[r2SCAN on HSE06 geometries] 4H-SiC in P63mc, vanadium (V, which isn't a vacancy) on Si's site next to interstitial H, 4H polytype, charge -1, spin 1/2, on the hexagonal site of Si, about Cs symmetry, nucleus: Si with 4 C at 1.87 to 1.92 Å and 1 H at 1.92 Å, 2.98 Å from the atom with the most spin, mean of 2 alike (remark: the isotropic part lacks core polarization): ²⁹Si isotropic hyperfine coupling constant = -29.7 MHz, anisotropic ²⁹Si hyperfine constant b (A∥ = a + 2b) = -1.48 MHz
[hybrid DFT (HSE06)] silicon (Si), Pt_Si-Se_Si pair, charge +1, spin 1/2, about C1 symmetry, nucleus: Si with 1 Pt at 2.32 Å and 3 Si at 2.33 to 2.41 Å, 2.32 Å from the atom with the most spin (remark: sensitive to the k-mesh; rough, as it's sensitive to the k-mesh; the isotropic part lacks core polarization): ²⁹Si isotropic hyperfine coupling constant = -48.4 MHz, anisotropic ²⁹Si hyperfine constant b (A∥ = a + 2b) = -9.88 MHz